With GW (G0W0 from r2SCAN), we obtain for Ge3SiC4 [P-6m2] (under uniaxial strain of -2% in the [11-20] direction) a calculated minimum vertical band gap of 2.236 eV.